Calculations on Bi₃SbSe₈ [P1, #1] with r2SCAN+D3(BJ) yield an electron effective mass of 0.19 electron masses.
Calculations on TlLi₂AsS₄ [I4̄2m, #121] with TM yield an electron effective mass of 0.84 electron masses.
Calculations on AuCoF6 [P-1] with rVV10 (remark: doubtful) yield an electron effective mass of 3.78 electron masses.
Calculations on Nb₇TaO₁₂ [R3, #146] with r2SCAN yield an electron effective mass of 2.60 electron masses.
With PBEsol, we obtain for MgCa₂Se₃ [Immm, #71] (remark: doubtful) an electron effective mass of 0.39 electron masses.
With HISS, we obtain for VTe₂H [R3m, #160] an electron effective mass of 0.58 electron masses.
With rev-vdW-DF2, we obtain for Pb₆Se₂SBr₆ [C2/m, #12] an electron effective mass of 0.27 electron masses.
Calculations on PtSn₃S₈ [R3̄m, #166] with TM yield an electron effective mass of 0.48 electron masses.
Calculations on SnTiO₄ [I4₁md, #109] with r2SCAN yield an electron effective mass of 1.05 electron masses.
With r2SCAN+rVV10, we obtain for ScLaO₃ [P2₁/m, #11] an electron effective mass of 0.76 electron masses.
With r2SCAN, we obtain for Cs6KNaS4 [I-42m] an electron effective mass of 0.37 electron masses.
Calculations on TaAsO5 [P4/n] with OFR2 yield an electron effective mass of 0.61 electron masses.
Calculations on a nanosheet of ZrF₄ [Ccce, #68] (number of layers: 3) with r2SCAN+D3(BJ)-ATM yield an electron effective mass of 2.47 electron masses.
With PBEsol, we obtain for SnHfS₄ [Imma, #74] an electron effective mass of 0.26 electron masses.
Calculations on LiHfZrN3 [C2/m] with r2SCAN (remark: doubtful) yield an electron effective mass of 0.65 electron masses.
With HISS, we obtain for a nanosheet of CoCl₃ [C2/m, #12] (number of layers: 3) (remark: doubtful) an electron effective mass of 4.48 electron masses.